Formula	Symmetry	System	Functional	Result
MoTa4Ti	C2/m, monoclinic	+0.75% uniaxial strain along [100]	PET-OMat-S (machine-learned potential)	energy relative to the unstrained cell 0.434 meV/atom; uniaxial stress, positive in tension 1.051 GPa
GaAlIn2S4	Cm, monoclinic	+1% biaxial strain in the (010) plane	r2SCAN+SOC	energy relative to the unstrained cell 1.125 meV/atom; mean in-plane stress, positive in tension 0.736 GPa
Ga4TeSeS2	Cm	-1% biaxial strain in the (100) plane	vdW-DF-C09	energy relative to the unstrained cell 1.643 meV/atom; mean in-plane stress, positive in tension -1.045 GPa
chalcostibite CuSbS2	Pnma	+3.6% uniaxial strain along [100], other dimensions held	DFT (PBEsol)	energy relative to the unstrained cell 8.614 meV/atom; uniaxial stress, positive in tension 3.719 GPa